Relaxed structures from a DFT study of the aqueous cleavage of the Si-O bond of Si(OH)3-OB(OH)2 (a cluster model of borosilicate glass) by HO2⁻ (keeping its O-O bond); 3 further explicit waters

They can include metastable forms and fragments. Learned potentials proposed many of the starting structures.

The reactants' complex (1 B, 12 H, 11 O and 1 Si atoms, charge -1, singlet), relaxed in B3LYP-D4 in a continuum of water:
25
pbc="F F F"
O -2.807 0.594 -1.09
B -2.542 0.852 0.223
O -3.622 0.754 1.077
O -1.32 1.192 0.739
Si 0.259 1.443 0.335
O 0.801 0.393 -0.738
O 1.124 1.377 1.735
O 0.239 3.015 -0.181
O 3.024 -0.763 -0.018
O 2.789 -0.808 1.408
O 1.12 -2.879 1.567
O -0.32 -2.039 -0.565
O -0.755 0.603 -2.859
H -2.049 0.646 -1.727
H -3.381 0.948 1.995
H 2.185 -0.304 -0.361
H 1.747 0.613 1.777
H 1.087 3.395 -0.455
H 2.216 -1.625 1.513
H 0.536 -2.648 0.795
H 1.529 -3.726 1.333
H 0.064 -1.12 -0.644
H -1.268 -1.904 -0.42
H -0.605 1.458 -3.289
H -0.05 0.533 -2.149

The products' complex (1 B, 12 H, 11 O and 1 Si atoms, charge -1, singlet), relaxed in B3LYP-D4 in a continuum of water:
25
pbc="F F F"
O 1.978 0.197 -0.984
B 1.755 -0.621 -2.069
O 2.484 -0.301 -3.199
O 0.894 -1.674 -2.094
Si -0.601 -1.361 1.256
O -0.902 -1.836 -0.211
O -0.716 -2.572 2.37
O 0.914 -0.684 1.344
O -1.335 0.455 2.921
O -1.723 -0.16 1.655
O -2.064 0.14 -1.613
O -0.248 2.089 -0.874
O -0.407 2.675 1.786
H 1.594 -0.128 -0.133
H 2.263 -0.87 -3.951
H 0.25 -1.75 -1.318
H -0.571 -2.353 3.304
H 1.2 -0.253 2.163
H -1.669 -0.637 -1.123
H -1.948 -0.069 -2.552
H -0.934 1.431 -1.147
H -0.345 2.46 0.817
H 0.592 1.602 -0.983
H -0.96 1.323 2.584
H 0.498 2.897 2.052

An intermediate (1 B, 12 H, 11 O and 1 Si atoms, charge -1, singlet), relaxed in B3LYP-D4 in a continuum of water:
25
pbc="F F F"
O -2.404 1.771 0.726
B -1.15 1.905 0.17
O -0.689 3.199 0.005
O -0.436 0.815 -0.202
Si 1.223 0.473 -0.53
O 0.745 -0.846 -1.471
O 1.522 0.178 1.106
O 1.468 2.027 -1.156
O 2.979 0.208 -0.966
O 3.394 -1.167 -0.704
O -1.568 -2.19 -1.011
O -2.747 -0.937 1.094
O -0.453 -0.846 2.778
H -2.63 0.819 0.853
H 0.188 3.15 -0.43
H 1.489 -1.403 -1.75
H 2.437 -0.062 1.312
H 2.371 2.234 -1.438
H 4.05 -1.307 -1.407
H -0.731 -1.689 -1.193
H -2.079 -2.133 -1.832
H -2.385 -1.418 0.303
H -3.564 -1.398 1.34
H -1.265 -0.896 2.233
H 0.234 -0.489 2.171
